First-principles data

* tetragonal AuAg2Sn in P4/mmm, #123: N12 (remark: without LO-TO splitting) highest-frequency Γ mode without LO–TO splitting 149 cm-1
* rhombohedral LaPdCuZn in R3m, #160: PET-OMat-S (machine-learned potential) single-crystal elastic constant C44 20.83 GPa, VRH Poisson's ratio 0.331, polycrystalline longitudinal sound velocity 3.737 km s⁻¹, transverse elastic wave velocity in the polycrystal 1.877 km s⁻¹, ΘD (elastic) 229.5 K
* Y2AlC in R-3m: r²SCAN heat of formation -0.39 eV atom⁻¹
* trigonal CdZn7S7Se in P3m1, #156: r²SCAN heat of formation -0.94 eV atom⁻¹